* Ba-Pd-In compound Ba3Pd7In2, (100) film, thickness: approx. 14 Å, indexing: ordered cell, substitution: Mg for outermost In: hybrid DFT (HSE06) (remark: doubtful: a label or description may not fit the structure that was computed) work function 3.1 eV
* HfSTe in P3m1, sheet, 2L: optB86b-vdW work function 4.8 eV
* TiTa4NbGe3 in R3: MS1 density of states within about 0.4 eV of the Fermi level 0.511 states/eV per atom
* Ba-Sr-Ca compound Ba3Sr2Ca in Cmmm, neutral interstitial O atom (O_i), calculated in a cell of 24 atoms: rMS-RPBEl density of states within about 0.4 eV of the Fermi level 1.399 states/eV per atom
* copper antimonide (Cu11Sb3) in Pm, neutral Sb vacancy (V_Sb) (site 2 of 3), calculated in a cell of 28 atoms: r2SCAN-L density of states within about 0.4 eV of the Fermi level 0.308 states/eV per atom
* cadmium tin selenide (Cd4SnSe5) in I4/mmm, (100) face, t_film = 6.0 Å: DFT (r2SCAN) (remark: doubtful) density of states within about 0.2 eV of the Fermi level 0.267 states/eV per atom
* In2SeS in P63mc, sheet, 2L: HSE06+D3 calculated smallest direct gap 2.114 eV, hole mass (harmonic mean over directions) 6.616 m_e
* tin oxide (Sn3O4) in P21/c: BEEF-vdW electron effective mass 0.57 m_e
* Ti5CuAl4 in P4/mmm, neutral Cu-on-Ti antisite (site 2 of 3), 40-atom cell: DFT (r2SCAN) mean outward shift of the defect site's first shell of neighbours -0.039 Å, largest shift of a host atom 0.109 Å
* Rb2InBiBr6 in R3: hybrid DFT (HSE06) formation energy -1.3 eV/atom
* Ti-Al compound TiAl3 in I4/mmm, Bi on the Ti site (Bi_Ti) (site 2 of 2), 25% Bi-doped: DFT-LDA density of states within about 0.4 eV of the Fermi level 0.371 states/eV per atom
* Mg-Zn compound Mg4Zn3 in R-3, Ag on the Mg site (Ag_Mg) (next to 8 Mg and 6 Zn), 1 of 16 replaced: r2SCAN+rVV10+SOC density of states within about 0.4 eV of the Fermi level 0.275 states/eV per atom